Compound; Space group; Case; Theory; Remark; Result
cubic Al2Lu; Fd-3m; Al self-interstitial (Al_i), Al-Al dumbbell on the Al site, approximately along ⟨10-1⟩; r2SCAN + dilute-defect thermodynamics with r2SCAN vibrations; not checked against measurements; "log10 ceq (per lattice site) at 400 °C, stoichiometric composition -29.2; log10 of the equilibrium defect concentration per lattice site at 400 °C with 0.2 at.% excess Al -26.2; log10 of the equilibrium defect concentration per lattice site at 400 °C with 0.2 at.% excess Lu -32.2"
Al(acac)(CH3) on the Rh(111) surface; -; acac: acetylacetonate; r2SCAN+rVV10//rev-vdW-DF2; "the same calculation in rev-vdW-DF2 missed its lab check; the slab's lower magnetic state isn't used"; formation energy taking Al(s), CH4(g), H2O(g) and H2(g) as the reference states 1.93 eV